First-principles data

r2SCAN+rVV10 on rev-vdW-DF2 geometries predicts that an ordered monolayer of the sulfonic acid C8H18O3S (R-SO3H → RSO3* + H*, R = octyl, H* on a surface anion) on bare monoclinic ZrO<sub>2</sub>(001) substrate (remark: this kind of calculation missed its lab check; at one density or more, includes a rearrangement of the surface) has a packing density with the lower energy per molecule (2.48 vs. 3.73) of 2.48 molecules/nm².
optB88-vdW on rev-vdW-DF2 geometries predicts that an ordered monolayer of the phosphonic acid C10H6F17O3P (R-PO(OH)2 → RPO3* + H2, R = 1H,1H,2H,2H-perfluorodecyl) on bare Ta(110) (remark: this kind of calculation missed its lab check) has a SAM packing density with the lowest energy per adsorbate (2.61 vs 3.26 vs 3.72) of 3.26 molecules/nm².
optB88-vdW on rev-vdW-DF2 geometries predicts that an ordered monolayer of the carboxylic acid C5H10O2 (R-COOH → RCOO* + ½ H2, R = butyl) on pristine Rh(111) (remark: this kind of calculation missed its lab check) has a SAM packing density with the lowest energy per adsorbate (4.02 vs 4.6 vs 5.36) of 4.60 molecules/nm².
BEEF-vdW on rev-vdW-DF2 geometries predicts that an ordered monolayer of the carboxylic acid C12H22O2 (R-COOH → RCOO* + ½ H2, R = undec-10-enyl) on bare NiAl(110) (remark: this kind of calculation missed its lab check) has a packing density with the lower energy per molecule (3.46 vs. 4.33) of 4.33 molecules/nm².
BEEF-vdW on rev-vdW-DF2 geometries gives an ordered monolayer of the phosphonic acid C10H6F17O3P (R-PO(OH)2 → RPO3H* + H*, R = 1H,1H,2H,2H-perfluorodecyl, H* on a surface anion) on bare AlN(10-10) (remark: this kind of calculation missed its lab check; at one density or more, protons moved, so the layer isn't quite the equation's product) a SAM packing density with the lowest energy per adsorbate (2.16 vs 2.59 vs 3.24) of 3.24 molecules/nm².
optB88-vdW on rev-vdW-DF2 geometries gives an ordered monolayer of the thiol C6HF5S (R-SH → RS* + H*, R = pentafluorophenyl, H* on a surface anion) on uncovered (10-10) surface of hexagonal wurtzite-type ZnO (remark: this kind of calculation missed its lab check) a SAM packing density with the lowest energy per adsorbate (2.39 vs 2.98 vs 3.98) of 2.98 molecules/nm².
rev-vdW-DF2 gives an ordered monolayer of the thiol C6H6S (R-SH → RS* + ½ H2, R = phenyl) on pristine Re(0001) (remark: this kind of calculation missed its lab check; at one density or more, a ring has leant over, and binds through its carbons) a SAM packing density with the lowest energy per adsorbate (3.81 vs 4.36 vs 5.08) of 3.81 molecules/nm².
r2SCAN+rVV10 on rev-vdW-DF2 geometries predicts that an ordered monolayer of the carboxylic acid C8H8O2 (R-COOH → RCOO* + H*, R = benzyl, H* on a surface anion) on pristine Cu<sub>2</sub>O(111) (remark: this kind of calculation missed its lab check; a non-stoichiometric surface may be more stable; at one density or more, not every molecule is bonded to the surface; at one density or more, protons moved, so the layer isn't quite the equation's product; at one density or more, includes a rearrangement of the surface) has a packing density with the lower energy per molecule (3.23 vs. 4.84) of 3.23 molecules/nm².